DFT results

the PtSeS/MoSe2 vdW heterojunction was studied in r2SCAN+rVV10 with HSE06 band edges, where its conduction band offset ΔE_c (positive if lower in MoSe2) equals -0.667 eV.

Within r2SCAN+rVV10, Rh(111) on Na2O(111) (antifluorite structure) is found to have an interfacial distance of 2.86 Å.

Within r2SCAN+rVV10, Fm-3m CaO(100) on R-3m KBiS2(11-20) is found to have a work of separation (WoS) of 0.44 J m⁻², a shortest interatomic distance across the interface of 2.94 Å and an interfacial dipole of -0.15 eV.

P-3m1 BaMg2Sb2(0001) covered by C2/m Zn2V2O7(110) was studied in r2SCAN+rVV10 with HSE06 band edges, where its valence band offset ΔE_v (positive if lower in BaMg2Sb2) equals -3.27 eV and its conduction band offset ΔE_c (positive if lower in BaMg2Sb2) equals -0.99 eV.

C49-TiSi2 on InAlAs2(110) was studied in DFT-r2SCAN, where its specific interface energy γ_i equals 0.55 J m⁻².

I-42d ZnSnAs2(101) on Fm-3m Li2O(111) was studied in r2SCAN+rVV10 with HSE06 band edges, where its valence band offset ΔE_v (positive if lower in Li2O) equals 1.53 eV and its conduction band offset ΔE_c (positive if lower in Li2O) equals -4.49 eV.

an Ir(111)/Nb2O5(110) stack was studied in r2SCAN+rVV10, where its interfacial distance equals 2.12 Å.

Ti(0001) on YF3(010) (β-YF3 structure) was studied in r2SCAN+rVV10, where its interfacial distance equals 1.66 Å.